Simulation summary

Calculations on AlInPAs in R3m (+1.6% biaxial strain in the (11-20) plane) with PET-OMat-S (machine-learned potential) yield an average volume per atom of 25 Å³/atom.
With DFT (LDA), we obtain for Ca2ZrGeO6 in Amm2 an electron effective mass m* of 0.42 m0.
Calculations on WCrO6 in Cmm2 (+3.6% shear strain between [010] and [001]) with DFT (PBE) (remark: doubtful) yield a direction-averaged hole mass mh (harmonic mean) of 1.872 m0.
Calculations on Sn3GeO8 in C2/m (+3% biaxial strain in the (001) plane) with DFT (PBEsol) (remark: doubtful) yield an E_strain of 16.61 meV per atom.